Compound, Case, Theory, Remark, Isotropic ¹¹⁵In HFCC [MHz], Principal hyperfine parameter Aii of ¹¹⁵In (smallest in magnitude) [MHz], Middle eigenvalue of the In-115 hyperfine matrix (ordered by magnitude) [MHz], A_max(¹¹⁵In) (hyperfine principal value of largest magnitude) [MHz]
amorphous InGaZnO₄ (a-InGaZnO₄), "In atom (neighbours O at 2.09, 2.11, 2.12, 2.25 and 2.28 Å; nearest metal Zn at 3.06 Å; 4.1 Å from the defect) at an O vacancy holding one H (charge 0; as H on metal; the missing O was bonded to 1 In, 1 Ga and 2 Zn; nearest metals Ga at 2.0 Å, Zn at 2.2 Å, In at 2.3 Å, Zn at 2.4 Å and In at 3.5 Å)", LAK on r2SCAN geometries, not checked against measurements; a learned potential made the glass; it may ionize in a larger cell; the isotropic part lacks core polarization; this form is never the stable one in HSE06, 169, 165, 165, 176